First-principles data

Nb2AlC MAX phase in P63/mmc
functional: PET-OMat-S (machine-learned potential)
formation energy: -0.5 eV/atom

Ag$_5$CuSn$_2$ in Pmm2, #25
functional: GGA-PBE
volume: 19 Å³/atom

PbSSnTe in R3m, #160
functional: MACE-MPA-0 (machine-learned potential)
formation energy: -0.4 eV/atom

cobalt(II) iodide, free-standing 2D crystal, two layers, parallel, I over I
functional: HSE
largest spin moment on one atom: 1.356 μB

Co$_3$Mn in Pm$\bar{3}$m, #221
functional: r²SCAN
remark: doubtful
volume: 10 Å³/atom

Cu$_3$Mn$_3$Sn$_2$ in P$\bar{6}$m2, #187, 1 + 1 superlattice
functional: r²SCAN
density of states within about 0.4 eV of the Fermi level: 0.615 states/eV per atom
spin polarisation near the Fermi level: -44.94 %
largest spin moment on one atom: 3.680 μB

BiSbTe$_3$, free-standing 2D crystal
functional: HSEsol
remark: doubtful
electron affinity: 4.3 eV

HfZrGeSiO8 in P2, 2 + 2 superlattice
functional: r²SCAN
volume: 10 Å³/atom

Sn2Ge2SeSTe2 in P4mm, 1 + 1 superlattice
functional: PET-OMat-S (machine-learned potential)
formation energy: -0.3 eV/atom

SbNbC2, sheet, two layers, turned 180°, Sb over Nb
functional: PBE+D3(BJ)
binding energy of the two layers: 0.970 J/m²

TaTiW in Imma, #74
functional: GGA-PBEsol
remark: doubtful
density of states within about 0.4 eV of the Fermi level: 0.786 states/eV per atom

HfZrSn2O8 in C222
functional: GGA-PBEsol
volume: 14 Å³/atom

In3Ga3P5As in Cm, 2 + 2 superlattice
functional: GFN1-xTB (tight binding)
volume: 24 Å³/atom

VS2, sheet, two layers, parallel, S over S
functional: PBE+D3(BJ)
density of states within about 0.2 eV of the Fermi level: 0.699 states/eV per atom
binding energy of the two layers: 0.401 J/m²

zinc-blende AlAs in F-43m
functional: GGA-PBE
hole mass (harmonic mean over directions): 0.226 m_e

ordered Hf$_{0.25}$Zr$_{0.25}$Ti$_{0.5}$Ge in Pmm2, #25, 1 + 1 superlattice
functional: GGA-PBE
density of states within about 0.4 eV of the Fermi level: 0.535 states/eV per atom